Relaxed structures from a DFT study of these cases:
- solid Gd(C13H23)3 (C13H23 has SMILES C=C(C=C([CH2-])C(C)(C)C)C(C)(C)C); molecular crystal, hypothetical packing copied from the Nd analogue
- gaseous Gd(C13H23)3 (C13H23 has SMILES C=C(C=C([CH2-])C(C)(C)C)C(C)(C)C); hypothetical packing copied from the Nd analogue

They can include metastable forms, forms that only their symmetry keeps from distorting, and reference structures, such as a clean host or a free molecule. Many lattices were held, and may come from another functional.

The crystal (Gd(C13H23)3), relaxed in rev-vdW-DF2 with the lattice free:
{"group": "P-1", "cell": {"a": 10.272, "b": 10.382, "c": 19.982, "alpha": 77.83, "beta": 86.81, "gamma": 61.29}, "sites": [["C", "2i", 0.0117, 0.3353, 0.2138], ["C", "2i", 0.0188, 0.6251, 0.7206], ["C", "2i", 0.0238, 0.6564, 0.5915], ["C", "2i", 0.035, 0.6581, 0.1749], ["C", "2i", 0.0641, 0.3029, 0.3436], ["C", "2i", 0.0675, 0.559, 0.9143], ["C", "2i", 0.0766, 0.3132, 0.4705], ["C", "2i", 0.0927, 0.7627, 0.5745], ["C", "2i", 0.0967, 0.9317, 0.0978], ["C", "2i", 0.1182, 0.5953, 0.3323], ["C", "2i", 0.1187, 0.5872, 0.8412], ["C", "2i", 0.1361, 0.7224, 0.0417], ["C", "2i", 0.1472, 0.2288, 0.1962], ["C", "2i", 0.1524, 0.4941, 0.6012], ["C", "2i", 0.1524, 0.6895, 0.1728], ["C", "2i", 0.1802, 0.6985, 0.8371], ["C", "2i", 0.187, 0.7603, 0.1022], ["C", "2i", 0.199, 0.8366, 0.3617], ["C", "2i", 0.2136, 0.0134, 0.6492], ["C", "2i", 0.2137, 0.1975, 0.3529], ["C", "2i", 0.2165, 0.643, 0.3025], ["C", "2i", 0.24, 0.6693, 0.2308], ["C", "2i", 0.2482, 0.438, 0.8293], ["C", "2i", 0.3052, 0.6764, 0.3506], ["C", "2i", 0.3387, 0.9469, 0.9005], ["C", "2i", 0.3492, 0.5685, 0.4213], ["C", "2i", 0.3509, 0.7214, 0.0935], ["C", "2i", 0.3817, 0.9499, 0.6377], ["C", "2i", 0.3975, 0.1969, 0.051], ["C", "2i", 0.4151, 0.0821, 0.6279], ["C", "2i", 0.4159, 0.8898, 0.5709], ["C", "2i", 0.423, 0.3595, 0.1449], ["C", "2i", 0.4466, 0.6762, 0.3207], ["C", "2i", 0.4596, 0.824, 0.7022], ["C", "2i", 0.4715, 0.2081, 0.1701], ["C", "2i", 0.4786, 0.9684, 0.1445], ["C", "2i", 0.4835, 0.6815, 0.7008], ["C", "2i", 0.493, 0.867, 0.7595], ["C", "2i", 0.4967, 0.1088, 0.1174], ["Gd", "2i", 0.2417, 0.393, 0.2499], ["H", "2i", 0.0048, 0.3357, 0.0686], ["H", "2i", 0.0059, 0.8813, 0.5668], ["H", "2i", 0.007, 0.4946, 0.9183], ["H", "2i", 0.0077, 0.3529, 0.5136], ["H", "2i", 0.0143, 0.7723, 0.0365], ["H", "2i", 0.0229, 0.032, 0.8986], ["H", "2i", 0.0246, 0.6055, 0.3043], ["H", "2i", 0.0257, 0.3225, 0.8723], ["H", "2i", 0.026, 0.3471, 0.7791], ["H", "2i", 0.0945, 0.8058, 0.8485], ["H", "2i", 0.0996, 0.8415, 0.3873], ["H", "2i", 0.1111, 0.5742, 0.3877], ["H", "2i", 0.1134, 0.9924, 0.0485], ["H", "2i", 0.1148, 0.4096, 0.615], ["H", "2i", 0.1306, 0.5352, 0.7175], ["H", "2i", 0.1322, 0.9639, 0.1397], ["H", "2i", 0.1441, 0.3708, 0.459], ["H", "2i", 0.1481, 0.1031, 0.6051], ["H", "2i", 0.1522, 0.1924, 0.4884], ["H", "2i", 0.1546, 0.7455, 0.5274], ["H", "2i", 0.1599, 0.207, 0.1447], ["H", "2i", 0.1621, 0.9193, 0.3125], ["H", "2i", 0.1652, 0.4951, 0.9507], ["H", "2i", 0.1703, 0.7402, 0.6168], ["H", "2i", 0.1711, 0.7676, 0.9934], ["H", "2i", 0.1807, 0.9252, 0.6556], ["H", "2i", 0.1843, 0.0619, 0.6955], ["H", "2i", 0.1845, 0.6002, 0.0467], ["H", "2i", 0.2089, 0.4783, 0.5527], ["H", "2i", 0.2134, 0.3545, 0.8259], ["H", "2i", 0.2188, 0.7218, 0.7856], ["H", "2i", 0.2323, 0.1404, 0.2339], ["H", "2i", 0.2373, 0.4695, 0.6401], ["H", "2i", 0.2514, 0.5772, 0.4497], ["H", "2i", 0.2559, 0.8709, 0.3939], ["H", "2i", 0.2637, 0.0153, 0.8546], ["H", "2i", 0.2683, 0.1526, 0.4039], ["H", "2i", 0.2738, 0.1291, 0.3158], ["H", "2i", 0.2759, 0.6506, 0.8742], ["H", "2i", 0.2787, 0.2534, 0.0616], ["H", "2i", 0.306, 0.4537, 0.7826], ["H", "2i", 0.3101, 0.017, 0.9392], ["H", "2i", 0.3184, 0.8514, 0.921], ["H", "2i", 0.331, 0.3897, 0.8727], ["H", "2i", 0.3311, 0.6937, 0.2184], ["H", "2i", 0.3559, 0.1631, 0.5804], ["H", "2i", 0.358, 0.7898, 0.0446], ["H", "2i", 0.3661, 0.9956, 0.1611], ["H", "2i", 0.3667, 0.8173, 0.5681], ["H", "2i", 0.3686, 0.9846, 0.5265], ["H", "2i", 0.3748, 0.1438, 0.6698], ["H", "2i", 0.3948, 0.4073, 0.0904], ["H", "2i", 0.3963, 0.7482, 0.1338], ["H", "2i", 0.412, 0.598, 0.4526], ["H", "2i", 0.4145, 0.119, 0.0174], ["H", "2i", 0.4186, 0.4506, 0.4174], ["H", "2i", 0.4214, 0.7683, 0.2757], ["H", "2i", 0.4236, 0.6029, 0.0916], ["H", "2i", 0.4247, 0.2825, 0.0217], ["H", "2i", 0.4407, 0.1101, 0.8129], ["H", "2i", 0.4414, 0.4297, 0.1726], ["H", "2i", 0.4535, 0.6598, 0.6546], ["H", "2i", 0.4634, 0.1744, 0.4346], ["H", "2i", 0.466, 0.9526, 0.3766], ["H", "2i", 0.4715, 0.9827, 0.7495], ["H", "2i", 0.4758, 0.4306, 0.6939], ["H", "2i", 0.4951, 0.5987, 0.747], ["H", "2i", 0.4955, 0.3065, 0.6401], ["H", "2i", 0.4997, 0.0929, 0.8972]]}

A free molecule (39 C, 1 Gd and 69 H atoms), relaxed in rev-vdW-DF2:
109
pbc="F F F"
H 4.377 3.485 -0.45
H 4.161 2.089 -1.514
H 3.59 2.008 0.17
H 1.572 4.417 -2.836
H 2.857 3.258 -3.265
H 3.268 4.77 -2.4
H 1.685 3.908 0.88
H 1.061 4.925 -0.445
H 2.76 5.031 0.022
H -1.801 4.675 -0.744
H -2.466 3.549 0.467
H -3.548 4.468 -0.599
H -4.747 2.664 -1.33
H -3.84 1.346 -0.54
H -4.092 1.341 -2.302
H -1.757 4.11 -3.174
H -3.54 4.149 -3.068
H -2.714 2.746 -3.808
H 3.824 1.144 2.84
H 3.632 -0.364 1.914
H 4.33 -0.391 3.556
H 2.88 0.394 5.547
H 1.115 0.574 5.334
H 2.223 1.777 4.622
H 2.927 -1.891 4.562
H 2.017 -2.297 3.092
H 1.163 -1.806 4.578
H -3.351 1.304 4.059
H -2.218 0.304 5.005
H -3.931 -0.183 4.865
H -3.795 -1.012 1.172
H -4.427 0.426 2.008
H -4.794 -1.184 2.641
H -3.384 -2.43 3.941
H -1.704 -2.036 4.313
H -2.137 -2.651 2.697
H 3.766 -2.306 -3.666
H 2.535 -1.062 -3.368
H 2.056 -2.743 -3.719
H 2.289 -4.554 -2.015
H 3.267 -4.299 -0.546
H 4.047 -4.265 -2.156
H 4.981 -1.883 -1.776
H 4.403 -2.14 -0.125
H 3.939 -0.661 -0.999
H -2.764 -4.87 -2.794
H -2.307 -4.79 -1.066
H -1.041 -4.856 -2.32
H -2.545 -2.872 -4.263
H -0.806 -3.014 -3.988
H -1.618 -1.442 -3.766
H -3.492 -1.315 -1.713
H -3.852 -2.86 -0.907
H -4.146 -2.691 -2.642
H 1.058 0.267 -2.454
H 2.757 0.763 -2.019
H -0.591 0.123 -2.623
H -2.402 0.303 -2.531
H 2.286 1.92 1.832
H 0.512 2.169 1.494
H -1.139 2.037 1.348
H -2.877 1.488 1.336
H 2.718 -2 0.938
H 0.927 -2.217 1.198
H -2.443 -2.47 0.45
H -0.722 -2.376 1.042
H -0.243 3.482 -0.683
H -0.225 -1.175 3.35
H 0.462 -2.309 -2.667
C 3.687 2.666 -0.706
C 2.518 3.968 -2.495
C 1.921 4.329 -0.107
C -2.588 3.93 -0.556
C -3.887 1.985 -1.434
C -2.655 3.495 -3.004
C 3.564 0.078 2.919
C 2.092 0.707 4.842
C 2.05 -1.617 3.954
C -3.084 0.271 4.325
C -4.008 -0.58 2.161
C -2.463 -1.999 3.518
C 2.79 -2.116 -3.192
C 3.138 -3.991 -1.595
C 4.117 -1.741 -1.109
C -2.037 -4.452 -2.077
C -1.721 -2.526 -3.62
C -3.459 -2.408 -1.829
C 2.328 3.255 -1.134
C -2.599 2.812 -1.616
C 2.173 -0.137 3.546
C -2.756 -0.558 3.059
C 2.89 -2.467 -1.695
C -2.039 -2.906 -2.161
C 1.694 0.948 -1.892
C -1.433 0.668 -2.202
C 1.285 1.497 1.86
C -1.844 1.236 1.559
C 1.73 -2.031 0.488
C -1.399 -2.315 0.193
C -0.109 2.522 -1.172
C -0.245 -0.263 2.761
C 0.355 -2.259 -1.588
C 1.255 2.164 -1.4
C -1.319 1.934 -1.653
C 1.019 0.393 2.652
C -1.556 0.175 2.401
C 1.594 -2.217 -0.877
C -0.981 -2.448 -1.121
Gd -0.001 0 0

A free molecule (39 C, 1 Gd and 69 H atoms), relaxed in rev-vdW-DF2:
109
pbc="F F F"
H -2.159 -4.234 -3.136
H -2.376 -4.169 -1.382
H -0.866 -3.562 -2.106
H -4.637 -1.431 -2.515
H -4.454 -2.811 -1.4
H -4.463 -3.086 -3.168
H -1.153 -1.505 -3.926
H -2.783 -0.799 -4.084
H -2.498 -2.474 -4.561
H -3.257 1.981 -3.39
H -1.615 2.598 -3.07
H -2.996 3.712 -3.149
H -2.627 4.739 -1.135
H -1.229 3.777 -0.58
H -2.68 3.932 0.437
H -4.954 1.771 -1.579
H -4.889 3.555 -1.536
H -4.728 2.613 -0.024
H 2.089 -3.579 -2.786
H 2.014 -3.579 -1.007
H 3.499 -4.093 -1.851
H 4.74 -2.406 -3.349
H 4.371 -0.663 -3.214
H 3.221 -1.753 -4.032
H 3.873 -1.984 0.27
H 4.861 -0.921 -0.766
H 5.021 -2.674 -0.894
H 2.528 3.71 -3.004
H 3.932 2.632 -2.791
H 3.982 4.296 -2.143
H 1.364 3.737 0.539
H 1.207 4.5 -1.06
H 2.599 4.888 -0.041
H 4.459 3.571 0.194
H 4.68 1.966 -0.51
H 3.634 2.175 0.919
H -0.395 -5.189 2.31
H 1.146 -4.54 1.735
H -0.36 -4.119 0.883
H -2.277 -2.837 2.403
H -1.794 -2.34 4.046
H -1.88 -4.054 3.633
H 0.588 -2.518 4.815
H 1.791 -3.414 3.851
H 0.407 -4.28 4.582
H 0.66 0.782 5.397
H 0.185 2.473 5.723
H 1.61 2.12 4.701
H -2.126 2.192 4.832
H -1.732 0.47 4.776
H -2.442 1.269 3.348
H -0.888 3.256 2.174
H 0.628 3.653 3.016
H -0.916 3.872 3.85
H -2.089 -1.28 0.929
H -1.929 -2.901 0.109
H -2.403 0.319 1.303
H -2.465 2.141 1.291
H 0.661 -2.175 -2.642
H 0.138 -0.429 -2.581
H 0.076 1.237 -2.457
H 0.239 2.958 -1.877
H 1.819 -2.81 0.972
H 2.143 -1.021 1.111
H 1.71 2.283 2.048
H 2.177 0.585 1.578
H -2.425 0.369 -2.585
H 3.462 0.414 -0.733
H -1.043 -0.706 3.333
C -1.957 -3.625 -2.241
C -4.133 -2.4 -2.369
C -2.227 -1.709 -3.816
C -2.676 2.714 -2.811
C -2.327 3.825 -0.599
C -4.473 2.635 -1.094
C 2.664 -3.375 -1.871
C 3.931 -1.673 -3.195
C 4.293 -1.863 -0.738
C 3.332 3.422 -2.311
C 1.925 4.072 -0.345
C 3.94 2.627 -0.035
C 0.082 -4.298 1.875
C -1.602 -3.063 3.24
C 0.721 -3.341 4.096
C 0.593 1.79 4.959
C -1.735 1.395 4.179
C -0.375 3.22 3.146
C -2.595 -2.234 -2.414
C -2.939 2.595 -1.298
C 3.223 -1.94 -1.845
C 2.75 2.927 -0.965
C -0.12 -3.097 2.819
C -0.321 1.787 3.71
C -1.993 -1.823 -0.01
C -2.316 1.231 0.715
C 0.868 -1.175 -2.272
C 0.604 1.936 -1.811
C 1.464 -1.845 1.322
C 1.403 1.243 1.969
C -2.326 0.134 -1.53
C 2.483 0.405 -1.201
C -0.155 -0.557 2.727
C -2.266 -1.267 -1.245
C -2.481 1.255 -0.662
C 2.111 -0.859 -1.759
C 1.882 1.692 -1.329
C 0.427 -1.767 2.232
C 0.339 0.78 2.729
Gd -0.001 0.014 0.003
